Calculated properties

Ti3PtC2 (space group P63/mmc, hexagonal) by DFT-r2SCAN => formation energy -0.96 eV per atom
YbSiAs2 (space group I-42d, tetragonal) by DFT-r2SCAN => formation energy -0.66 eV per atom